Task: estimate the DFT-r2SCAN result for Au at the Ag position (Au_Ag) (site 3 of 3) in CuAg3 (No. 129) (1/24 substitution).
Answer: cell parameter a 2.897 Å, lattice constant c 15.11 Å, average distance from the impurity site to the 13 nearest atoms 2.846 Å and change in cell volume per atom 0.087 %

Task: estimate the DFT-HSE06 result for AuAgK2S2 (No. 12).
Answer: cell parameter a 8.117 Å, b-axis lattice constant 6.425 Å, lattice constant c 6.459 Å, calculated density 4.410 g cm⁻³, mean nearest-neighbour distance 2.648 Å and conventional unit-cell parameter β 91.45 °

Q: What does DFT-r2SCAN give for Ru2ScBa3O9 (No. 164)?
A: The cell parameter a is 5.718 Å and the lattice constant c is 7.024 Å.

Q: What does DFT-r2SCAN give for CoCu4Al5 (C2/m)?
A: The cell parameter a is 11.91 Å, the b-axis lattice constant is 3.997 Å, the lattice constant c is 6.691 Å, the calculated density is 5.566 g cm⁻³, the mean nearest-neighbour distance is 2.429 Å and the conventional unit-cell parameter β is 122.9 °.